Q: What does DD-PBE0 on HSE06 geometries give for a defect pair of a F substitutional on O and a N substitutional on O in alpha-alumina (space group R-3c, No. 167) (charge +1, spin 1/2, about C1 symmetry, nucleus: Al with 5 O at 1.87 to 1.99 Å and 1 N at 1.93 Å, 1.93 Å from the atom with the most spin) (remark: the isotropic part lacks core polarization)?
A: The isotropic hyperfine parameter a for ²⁷Al is -15.0 MHz and the ²⁷Al dipolar hyperfine coupling b (A_∥ = a_iso + 2b) is 2.12 MHz.

Task: estimate the DFT (PBEsol) result for the band of the Si-O stretch of OH bonded to Si (mixed with the bend of OH bonded to Si; motion of the slab's own bonds; the lower in wavenumber of 2 such; 3 modes per cell) at the reacting site before the step O-HfCl3* + glycol → O-HfCl2(OCH2CH2OH)* + HCl (earlier: HfCl4 binds at O-H and loses Cl as HCl) on α-cristobalite SiO₂(101) surface with 4.9 single silanol groups per nm² (simulation cell of 1.6 nm²) (remark: not checked against measurements; rough, from few k-points).
Answer: total in-plane IR intensity per cell (both components added) 350 km/mol

Task: estimate the rev-vdW-DF2 result for SiH₃Cl adsorbate on Ni/Si-terminated NiSi(111) with a preadsorbed dmap density of 1.9 nm⁻² (1.54 nm² cell, dmap: 1-dimethylamino-2-propoxide) (remark: this method missed its lab check on clean surfaces; the layer has a lower arrangement that the search missed).
Answer: adsorption energy, with more negative values meaning stronger binding -0.66 eV

Q: What does rev-vdW-DF2//r2SCAN+rVV10 give for the reaction N-H* + TiCl4 → N-TiCl3* + HCl (first ligand exchange) on GaN(10-10), with one NH2 on each top Ga and one H on each top N (0.99 nm² cell) (remark: not checked against measurements)?
A: The reactant E_ad (negative for exothermic adsorption) is -1.60 eV, the reaction energy from separated reactants to separated products is -0.50 eV, the energy change on going from infinitely separated reactants to surface-bound products, before any desorb is -0.98 eV and the desorption energy of the gas-phase product is 0.48 eV.